Sr₂Sn(Se₄)(OH)₆·6H₂O (space group P-1, no. 2) / r2SCAN+rVV10 / elastic constant (C45) 1.0 GPa / elastic constant (C46) -1.7 GPa / elastic constant (C56) -1.1 GPa
Sr₂RuH₆ (space group Fm-3m, no. 225) / r2SCAN+SOC / valence split off energy 0.13 eV / valence spin splitting 0.00 meV / valence spin splitting coefficient α 0.00 eV Å / conduction spin splitting 0.00 meV / conduction spin splitting coefficient α 0.00 eV Å